Simulation summary

| compound | theory | result |
|---|---|---|
| Pm-3m CoAl(110) on I4/mmm Pt2Si(101), fit 2 | r2SCAN+rVV10 | work of separation 3.05 J/m²; shortest distance across 2.34 Å; contact potential -0.101 eV |
| NaHoS2(10-14) [R-3m] on top of CuGaSe2(110) [I-42d], coincidence cell 2 | r2SCAN+rVV10 | work of separation 0.603 J/m²; shortest distance across 2.31 Å; interface dipole -1.53 eV |